DFT results

DFT (PBE) run on SnGeSSe [R3m] finished: volume = 25 Å³ per atom